Calculated properties

Crystal  System  Theory  Remark  Optical permittivity along a  Optical permittivity along b  Optical permittivity along c
SrTiO3-based perovskite alloy with 1 La on the Sr sublattice and 1 Al on the Ti sublattice per 4 formula units  most stable configuration found, (001)-oriented film, -3% epitaxial strain, P2 symmetry, pseudocubic a ≤ b  r2SCAN+rVV10  not checked against measurements; for one orientation of the dopants; from finite fields, so perhaps 2-3% low  5.09  5.20  5.03